Simulation summary

formula	system	method	remark	ΔΦ [eV]
clean platinum (111) surface	ordered monolayer of the phosphonic acid C11H25O4P (R-PO(OH)2 → RPO3H* + ½ H2, R = 11-hydroxyundecyl), 1-molecule cell, 5 molecules/nm²	r2SCAN+rVV10 on rev-vdW-DF2 geometries	this kind of calculation missed its lab check; such changes were mostly too negative; includes a rearrangement of the surface	-1.91
clean tungsten (110) surface	ordered monolayer of the phosphonic acid C18H39O3P (R-PO(OH)2 → RPO3H* + ½ H2, R = octadecyl), 1-molecule cell, 3.54 molecules/nm²	BEEF-vdW on rev-vdW-DF2 geometries	this kind of calculation missed its lab check; such changes were mostly too negative	-2.06
clean nickel (111) surface	ordered monolayer of the alkyne C8H6 (R-C≡CH → RCC* + ½ H2, R = phenyl), 1-molecule cell, 3.21 molecules/nm²	rev-vdW-DF2	this kind of calculation missed its lab check; such changes were mostly too negative	-1.24
clean iridium (111) surface	ordered monolayer of the thiol C12H10S (R-SH → RS* + ½ H2, R = biphenyl-4-yl), 2-molecule cell, 5.24 molecules/nm²	BEEF-vdW on rev-vdW-DF2 geometries	this kind of calculation missed its lab check; such changes were mostly too negative	-2.59